DFT results

[r²SCAN on r²SCAN+rVV10 geometries] clean c-TaN(100) with a distorted structure, surface Ta atom (bonded to 5 N and H, and to C of the adsorbate; 0.7 Å below the adsorbate-free surface's top heavy atom) beside intact adsorbed SiMe2(NMe2)2, surface coverage 0.65 nm⁻² (remark: the thin slab distorts; the surface is metastable, as it has a lower form; partly dissociated, with a bond stretched by over 18%): initial-state Bader charge of Ta (no core hole) = 1.64 e, q_Bader(Ta) with the core hole (hole charge included) = 1.15 e
[r²SCAN] an extra Ta atom in amorphous Ta36Si14N50, relaxed from the largest voids, mean over sites (remark: a learned potential made the glass): Bader charge of Ta at the transition state of the easiest hop = 1.65 e, Bader volume of Ta at the transition state of the easiest hop = 13.7 Å³, local moment on the Ta atom at the top of the lowest migration barrier = 0.0 μ_B, minimum Ta–neighbour separation at the saddle point of the most facile hop = 2.03 Å
[r²SCAN] Cu (Fm-3m, #225), Ta_Cu at the unstable stacking fault along the 1/6[11-2] slip path on (111): tantalum Bader net charge at the nearest site to the fault plane = 1.19 e, d_NN(Ta), site closest to fault plane = 2.546 Å, net atomic charge of Ta from Bader analysis, far from the fault = 1.18 e, d_NN(Ta) far from the fault = 2.582 Å, relaxation volume Ω_rel in the bulk-like region distant from the fault = 7.9 Å³
[r²SCAN on r²SCAN+rVV10 geometries] bare amorphous InGaZnO4, Ta atom (bonded to 5 Cl, and to O of the surface) of intact adsorbed TaCl5, coverage 0.86 per nm² (remark: one small patch, and a learned potential made the glass; partly dissociated, with a bond stretched by over 18%; a bond of the surface opens): initial-state Bader charge of Ta (no core hole) = 2.59 e
[r²SCAN on r²SCAN+rVV10 geometries] Si3N4 (amorphous, 4.3 NH2 + 4.3 NH per nm²), Ta atom (bonded to 5 Cl, and to N of the surface) of intact adsorbed TaCl5, surface coverage 0.86 nm⁻² (remark: one small patch, and a learned potential made the glass; the surface is metastable, as it has a lower form; a bond of the surface opens): initial-state Bader charge of Ta (no core hole) = 2.58 e
[r²SCAN on r²SCAN+rVV10 geometries] Si(100)-(2×1), with one OH and one H on each dimer, and every OH on the same side of the row, Ta atom (bonded to 5 Cl, and to O of the surface) of intact adsorbed TaCl5, coverage 0.85 per nm² (remark: less sure, as electrons probably drifted into a level that the hole pulls down): q_Bader(Ta) with the core hole (hole charge included) = 2.22 e, screening electrons gained by the adsorbate with the core hole (Bader count, which overstates charge transfer) = 0.57
[r²SCAN on r²SCAN+rVV10 geometries] bare W(110) slab, Ta atom (in Cl4Ta; bonded to 4 Cl, and to 4 W of the surface) of reacted TaCl5 (split into Cl4Ta (on W) and Cl (on W)), surface coverage 0.88 nm⁻² (remark: other products may be lower): initial-state Bader charge of Ta (no core hole) = 1.55 e, q_Bader(Ta) with the core hole (hole charge included) = 1.01 e, screening electrons gained by the adsorbate with the core hole (Bader count, which overstates charge transfer) = 1.33
[r²SCAN] Ru (P6_3/mmc, #194), substitutional Ta solute on the Ru site at the (0001) growth fault (I1): tantalum Bader net charge at the nearest site to the fault plane = 1.38 e, d_NN(Ta), site closest to fault plane = 2.697 Å, net atomic charge of Ta from Bader analysis, far from the fault = 1.40 e, d_NN(Ta) far from the fault = 2.669 Å, relaxation volume Ω_rel in the bulk-like region distant from the fault = 4.1 Å³
[r²SCAN] substitutional Ta on the Cu site in amorphous Cu50Ta50, sample mean, one value per site (remark: a learned potential made the glass): Q_B(Ta) = 0.24 e, atomic volume of Ta from Bader analysis = 15.7 Å³, μ(Ta) = 0.0 μ_B, distance from Ta to its nearest neighbor = 2.50 Å
[r²SCAN] m-phase HfO2(001) contacted on both sides by TaN(001), Ta atom (bonded to 5 N at 2.17 to 2.50 Å and 1 O at 2.27 Å; in the electrode's outer plane) in a stack (remark: one small model of the interface; the stack has a lower, rebuilt form): ground-state atoms-in-molecules (AIM) charge on Ta = 1.84 e